Calculated properties

[HSE06 hybrid DFT] Pb₄STe₃ in P4/mmm, +2% uniaxial deformation along [001]: length of lattice vector a = 4.520 Å, c = 13.04 Å, density ρ = 7.755 g/cm³, mean NN distance = 3.143 Å, minimum first-shell coordination distance d_min of Te = 3.196 Å, d_max from Te to its first coordination shell = 3.467 Å
[PBEsol+DMFT] FeSbTe in P21/c, +1.5% uniaxial strain along [100]: maximum long-time d-shell magnetic moment in the paramagnetic phase = 0.098 μ_B, highest instantaneous on-site magnetic moment of the d electrons = 1.663 μ_B
[rSCAN] potassium azide in R-3m: electron effective mass m* = 1.04 m0
[MACE-MPA-0+D3(BJ) (machine-learned potential)] HgCdOTe in P-4: volume per atom = 24.3 Å3/atom
[DFT (PBEsol)] Sn₃Si₅C₆Ge₂ in P3m1, (0001) biaxial strain, ε∥ = +1.6%, ε⊥ = 0: electronic density of states near the Fermi level (within about 0.4 eV) = 0.127 states/eV per atom
[PET-OMat-S (machine-learned potential)] InAg₂Au₂ in C2/c: wavenumber of the lowest-lying optical phonon at the Brillouin zone centre (negative if imaginary) = 43.76 1/cm
[M06] Zn₃Hg₃Se₄Te₂ in P3m1: calculated minimum direct band gap = 1.219 eV
[DFT (PBEsol)] SnPbTe₂ in P4/mmm: volume per atom = 32.1 Å3/atom
[AM05] K2PbMo2O8 in R-3m: calculated minimum direct band gap = 3.304 eV
[HSE06 hybrid DFT] Pb₃SnK₄Br₁₂ in I4/m: density ρ = 3.996 g/cm³, mean NN distance = 3.079 Å, length of lattice vector a = 11.41 Å, c = 11.85 Å, mean K-site bond distance (CN = 8) = 3.784 Å
[PET-OMAD-S (machine-learned potential)] V₄TaZr in Cm: incompressibility = 150 GPa
[PET-MAD-S 1.6 (machine-learned potential)] Sr2NbN3 in C2/c: E_f = -1.33 eV/atom
[WC] RhCr in Pmma, shear strain of +5.4% between the [010] and [001] directions: calculated band gap = 0.00 eV
[evGW0@r²SCAN] Rb3ClBr2 in P-3m1, on the lattice of Cs3ClBr2: calculated band gap = 7.37 eV
[SCAN+rVV10] Zn₂Pb₂SSe₃ in Cm: directional harmonic mean hole mass ⟨1/mh*⟩⁻¹ = 0.302 m0
[r2SCAN meta-GGA] B₄Al₂PSb₅ in P3m1: electronic density of states near the Fermi level (within about 0.4 eV) = 0.117 states/eV per atom
[OFR2] In₃BN₂As₂ in Pmm2: volume per atom = 17.7 Å3/atom
[GAM] PtPd₂Sc₃Li₃Si₃ in Imm2 (remark: doubtful): directional harmonic mean hole mass ⟨1/mh*⟩⁻¹ = 0.326 m0
[r2SCAN meta-GGA] SnBa₆O₈ in Fm-3m, lattice fixed to that of Sr₆SnO₈: mean NN distance = 2.330 Å, mean Ba-site bond distance (CN = 6) = 2.565 Å
[TASK] beta-Y₂NCl₃, +2.4% uniaxial deformation along [010]: calculated band gap = 3.18 eV
[optB88-vdW] Cu₂SrGeSb₂ in P-3m1, (0001) plane strained biaxially by +2%: electronic density of states near the Fermi level (within about 0.2 eV) = 0.138 states/eV per atom
[DFT-LDA] Na₂SeS in P6₃mc, (10-10) plane strained biaxially by -0.8%: electron effective mass m* = 0.33 m0
[r2SCAN meta-GGA] USrMg₂O₆ in R-3 (remark: doubtful): directional harmonic mean hole mass ⟨1/mh*⟩⁻¹ = 3.003 m0
[r2SCAN meta-GGA] MgBa₂SeO₆ in Fm-3m: length of lattice vector a = 7.963 Å, density ρ = 6.234 g/cm³, mean NN distance = 2.062 Å, minimum first-shell coordination distance d_min of Mg = 2.148 Å, d_max from Mg to its first coordination shell = 2.148 Å